## monoclinic ZrO2 in No. 14, H_i-V_O complex, charge -2, spin 1/2, on the O site with 4 Zr at a mean 2.21 Å, about C1 symmetry, nucleus: Zr with 6 O at 2.11 to 2.29 Å, with the most spin
r2SCAN on HSE06 geometries results
site spin magnetisation (Voronoi-cell integration): 0.250 electrons

## amorphous In-Ga-Zn oxide (In:Ga:Zn = 4:2:3), O atom (bonded to 4 In; 3.39 Å from the defect) at an O vacancy (charge 0; the missing O was bonded to 3 In and 1 Zn; nearest metals In at 1.7 Å, In at 2.1 Å, Zn at 2.4 Å, In at 2.7 Å and Zn at 3.1 Å)
r2SCAN results
remark: such values missed their lab check; a learned potential made the glass; it may ionize in a larger cell
NQCC C_Q for ¹⁷O: 2.71 MHz
EFG tensor asymmetry: 0.79

## diamond cubic Si in No. 227, point defect Fe_Si, 0 charge state, spin-2, near-Cs symmetry
r2SCAN on HSE06 geometries results
total spin-up minus spin-down population of the Fe atoms: 3.38 electrons
total spin-up minus spin-down population of the Si atoms: 0.62 electrons

## clean W(110), C atom (in C6H18N3Ti; bonded to 3 H and N; one of 6 alike) of the adsorbed product of the step Ti(NMe2)4 → Ti(NMe2)3* + NMe2*, θ = 0.88 nm⁻²
PBEsol ΔSCF on r2SCAN+rVV10 geometries results
remark: not checked against measurements; the product may have lower forms
C 1s core-electron binding energy shift (ΔCEBE) referenced to C attached to 3 H and one N in gaseous Ti(N(CH3)2)4 after addition of the work function of the surface without adsorbates: -0.72 eV

## antipolar orthorhombic Pbca HfO2, epitaxially strained to the (001) plane of the polar phase at -1% biaxial strain, in its own lowest-energy orientation
r2SCAN results
remark: not checked against measurements
shortest pseudocubic lattice parameter: 4.980 angstrom
intermediate pseudocubic lattice parameter: 5.083 angstrom
max(apc, bpc, cpc): 5.194 angstrom

## dissociation step *Al(CH3)Cl → *AlCl + *CH3 on the (110) facet of Mo
RPBE//rev-vdW-DF2 results
remark: a pose with a barely broken bond is lower
activation energy from the adsorbed reactant: 0.62 eV

## zinc-blende GeSi in F-43m, Cu on Si's site
r2SCAN results
distance between Cu and its nearest neighbor Ge in the 0 charge state: 2.30 angstrom
distance of the Cu atom from the lattice site, charge 0: 0.06 angstrom
distance between Cu and its nearest neighbor Ge in the -2 charge state: 2.28 angstrom
distance of the Cu atom from the lattice site, charge -2: 0.02 angstrom

## amorphous Si3N4 surface with 4.3 NH2 nm⁻² and 4.3 NH nm⁻², reaction N-H* + Mo(MeCp)(CO)2(NO) → N-Mo(CO)2(NO)* + MeCpH (Mo(MeCp)(CO)2(NO) = dicarbonyl(methylcyclopentadienyl)(nitrosyl)molybdenum) at a full inhibitor layer of acetylacetone (enol) (bound by Hacac + NH2* → C5H7O2* + NH3; 3.4 per nm²), less one molecule per cell,, supercell area 1.16 nm², p_gas = 10 Pa
transition-state theory on optB88-vdW//r2SCAN+rVV10 results
remark: not checked against measurements; an unconfirmed saddle; its edge-sharing tetrahedra may be unusually reactive; one patch of a glass that a learned potential made; the slab has a lower form; with estimated vibrations
log k (base 10, k in s⁻¹) for the surface reaction from the adsorbed state at 250 °C: -11.3

## non-crystalline In–Ga–Zn oxide with [In]:[Ga]:[Zn] = 1:2:1, O atom (bonded to 2 In and 1 Ga; 3.04 Å from the defect) at interstitial H (charge +1; as a hydroxyl; nearest metals Zn at 2.4 Å, Ga at 2.4 Å, In at 2.4 Å, Ga at 2.8 Å and In at 2.8 Å)
LAK on r2SCAN geometries results
remark: such values missed their lab check; a learned potential made the glass
NQCC C_Q for ¹⁷O: 4.61 MHz

## gaseous TiCl⁺, triplet, cation of: titanium monochloride
B2GP-PLYP-D3(BJ)//ωB97X-D3(BJ) results
remark: the singlet is spin-contaminated, so the true gap is probably about twice this
S–T gap E_singlet − E_triplet (without ZPVE): 0.46 eV

## gas-phase reaction ZnH(NEtMe) → ZnH2 + MeN=CHMe
transition-state theory on ωB97M-V//PBE0-D3(BJ) results
remark: not checked against measurements
log10(k∞/s⁻¹) at 200 °C: -5.0
log10(k∞/s⁻¹) at 300 °C: -1.7
log10(k∞/s⁻¹) at 400 °C: 0.6

## the gas-phase dissociation PbS2 → PbS + S
ωB97M-V//ωB97X-D3(BJ) results
remark: not checked against measurements
energy required to break the bond at T = 0 K: 1.81 eV

## non-crystalline In-Zn oxide of metal composition In:Zn = 1:2, O atom (bonded to 1 In and 3 Zn; 3.10 Å from the defect) at an O vacancy (charge 0; the missing O was bonded to 1 In and 3 Zn; nearest metals In at 1.9 Å, Zn at 2.0 Å, Zn at 2.5 Å, Zn at 2.6 Å and Zn at 3.3 Å)
r2SCAN results
remark: not checked against measurements; a learned potential made the glass; the structure isn't a minimum in HSE06; includes a lasting rearrangement of the glass; with the core hole its sign may differ
initial-state O 1s core-level shift (CLS) from the mean O binding energy in the defect-free film: -0.24 eV
initial-state O 1s core-level shift (CLS) from the same atom's binding energy in the pristine structure: -0.08 eV

## N on O's site in amorphous In-Ga-Zn oxide (In:Ga:Zn = 5:1:3), at an O site originally bonded to Zn at 2.10 Å, In at 2.10 Å, In at 2.12 Å, In at 2.33 Å, Fermi level at the conduction band minimum, against ½N2 and ½O2
HISS results
remark: a learned potential made the glass; not checked against measurements, and a related check on crystals missed; a single hole may be bound too weakly; one site in one model
E_f (q = 0): 5.16 eV

## Ge–H bond rupture by F⁻(aq) in the Ge model cluster GeH(GeH3)2–H, reactants plus 6 explicit H2O, etchant conc. 1 M, direct non-adduct route
r2SCAN-D4/SMD//B3LYP-D4 results
remark: this method missed its lab check; the change with temperature is unreliable; ωB97M-V's barriers for Ge and SiGe are far above those from measured etch rates
common logarithm of the transition-state theory (TST) rate per bond per second in 1 molar etchant at 80 °C: -10.0

## gaseous [ZnMe(SMe)]2
PBE0-D3(BJ) results
permanent electric dipole moment: 1.22 D
ε_HOMO: -6.84 eV
theoretical E_gap (HOMO-LUMO): 5.83 eV
ZPE: 392.6 kJ/mol
standard-state entropy at 298 K: 542 J/(mol K)
harmonic ν̃ of the most intense IR band: 703 cm⁻¹

## Ruddlesden-Popper Sr2TiO4 supercell (4 f.u.) in which Ca replaces 1 of the Sr atoms, stress-free, space group Cm
DD-PBE0 on r2SCAN+rVV10 geometries results
remark: not checked against measurements
theoretical band gap Eg: 3.8 eV

## SiMe3Cl adsorbed on α-quartz SiO2(0001) with 9.7 geminal silanols per nm², not dissociated, surface concentration 0.70E14 cm-2
r2SCAN+rVV10 results
total Bader charge summed over the adsorbate atoms, net of nuclear charge: 0.02 e
E_vac(after adsorption) − E_vac(before adsorption): -0.42 eV

## Si–Cl bond-breaking reaction between the F⁻ anion and SiCl3-Cl with water as solvent, 1 M etchant, 3 more waters treated explicitly, associative channel
ωB97M-V/C-PCM//B3LYP-D4 results
remark: this method missed its lab check; rough, as its top isn't a saddle
Gibbs free energy of activation ΔG‡ at 25 °C for the greatest climb from the reactants or any previously reached minimum: 42.8 kJ/mol
common logarithm of the transition-state theory (TST) rate per bond per second in 1 molar etchant at 25 °C: 5.3

## shorted FeCAP made of (001)-oriented Pca21 Hf0.5Zr0.5O2 and (111)-oriented, tantalum-terminated TaN electrodes, cation-ordered monodomain film of 6 cation layers, rocksalt TaN electrodes strained to the film lattice, sharp interfaces, P relative to cubic fluorite
PBEsol on r2SCAN+rVV10 geometries results
remark: not checked against measurements; the film is so thin that its interfaces distort its middle; an electrode reconstructed
out-of-plane electric field in the film (negative when opposite to the polarization): 4.2 MV/cm

## AlN in No. 186, ordered substitutional alloy with Si occupying 1/8 of the Al sites, wurtzite-type, uncharged Al7SiN8 cell in space group P3m1, [0001] tensile loading with all other stresses relaxed to zero
r2SCAN results
remark: run without spin, though a magnetic state lies lower at the highest stress
bond distance r_Al–N (bond with the largest elongation, ε_tensile = 0%): 1.907 angstrom
bond distance r_Al–N (bond with the largest elongation, ε_tensile = 1%): 1.917 angstrom
bond distance r_Al–N (bond with the largest elongation, ε_tensile = 2.5%): 1.935 angstrom
bond distance r_Al–N (bond with the largest elongation, ε_tensile = 5%): 1.970 angstrom
bond distance r_Al–N (bond with the largest elongation, ε_tensile = 7.5%): 2.016 angstrom
bond distance r_Al–N (bond with the largest elongation, ε_tensile = 10%): 2.080 angstrom

## *NH3 → *NH2 + *H over Ru(10-15)
optB88-vdW//rev-vdW-DF2 results
remark: the same calculation in rev-vdW-DF2 missed its lab check
activation energy from the adsorbed reactant: 0.89 eV
transition-state energy referenced to the vapor-phase reactant: -0.45 eV

## wurtzite GaN with Gd on 8.33% of the cation sites, (0001) film at -2% biaxial strain, one quasi-random Ga44Gd4N48 cell, lowest unconstrained path found for polarization reversal in 48 formula units
LDA results
remark: not checked against measurements
polarisation switching barrier: 107.8 meV per formula unit

## amorphous InGaZnO4 generated with a cooling rate of 270 K/ps, H atom (neighbours Ga at 1.67 Å (which has 4 O), In at 2.34 Å (5 O); nearest O at 2.46 and 2.48 Å) at interstitial H (charge -1; as H on metal; nearest metals Ga at 1.7 Å, In at 2.3 Å, Ga at 2.5 Å, Ga at 2.6 Å and Zn at 3.1 Å)
HSE06 on r2SCAN geometries results
remark: such values missed their lab check, which had only other elements; a learned potential made the glass; usually not the lowest form at this charge
²H QCC (C_Q): 0.061 MHz
EFG tensor asymmetry: 0.18

## Ruddlesden–Popper (RP) compound Ba2SnO4, I4/mmm symmetry, relaxed to zero stress, a ≤ b along the ideal RP parent axes
r2SCAN+rVV10 results
remark: not checked against measurements
average cation–anion–cation bond angle between linked octahedra: 180.0 deg

## gaseous Ag(hfac)(py), hfac: hexafluoroacetylacetonato, py: pyridine
PBE0-D3(BJ) results
permanent electric dipole moment: 10.02 D
ε_HOMO: -6.73 eV
theoretical E_gap (HOMO-LUMO): 4.55 eV
ZPE: 413.4 kJ/mol
standard-state entropy at 298 K: 611 J/(mol K)
harmonic ν̃ of the most intense IR band: 1726 cm⁻¹

## non-crystalline In–Ga–Zn oxide with [In]:[Ga]:[Zn] = 4:1:1, O atom (bonded to 4 In; 3.25 Å from the defect) at an O vacancy holding one H (charge +1; as H on metal; the missing O was bonded to 3 In and 1 Zn; nearest metals Zn at 1.9 Å, In at 2.1 Å, In at 2.2 Å, In at 2.4 Å and In at 3.6 Å)
LAK on r2SCAN geometries results
remark: such values missed their lab check; a learned potential made the glass
NQCC C_Q for ¹⁷O: -2.82 MHz

## Ru2Al3 in No. 139, point defect Al_Ru
PBEsol + dilute-defect thermodynamics results
remark: not checked against measurements
E_f,eff (low T, stoichiometric composition): 1.82 eV

## rhombohedral BaTiO3, point defect Ga_Ti
r2SCAN with HSE06 band edges results
remark: this method missed its lab check
q_max (stable charge states): 1 e
lowest stable defect charge state: -1 e

## free pair of neutral krypton and platinum atoms, lowest state identified, negative values mean the platinum end is negative
scalar-relativistic r2SCAN results
dipole moment at a separation of 1.4 Å: 0.92 D
dipole moment at a separation of 1.5 Å: 0.74 D
dipole moment at a separation of 1.6 Å: 0.47 D
dipole moment at a separation of 1.8 Å: -0.14 D
dipole moment at a separation of 2 Å: -0.67 D
dipole moment at a separation of 2.2 Å: -1.01 D

## hexagonal SiC (4H, P6₃mc) containing 3.8×10²⁰ B atoms/cm³ in place of 0.781% of the Si atoms, neutral impurity under periodic boundary conditions, hexagonal-layer site surrounded by 4 C, site-symmetry group 3m, cell held at the undoped r2SCAN lattice, without spin-orbit coupling
TASK on r2SCAN geometries results
remark: not checked against measurements; another form is close in energy, and other methods may prefer it
shift of the valence band maximum on doping, referenced to the host atomic cores: 0.086 eV
Bloch spectral weight of the VB edge: 83 %
fraction of the valence band edge state on boron: 1.0 %
dopant-induced CB edge shift (host-core reference): 0.027 eV
retained spectral weight at the conduction band minimum (CBM): 99 %
fraction of the conduction band edge state on boron: 0.1 %

## free pair of neutral lanthanum and lutetium atoms, head-on impact, CM-frame energies, lowest electronic state obtained
scalar-relativistic LDA results
remark: not checked against measurements
minimum interatomic separation R_min in a collision at 1000 eV: 0.743 angstrom
minimum interatomic separation R_min in a collision at 3000 eV: 0.551 angstrom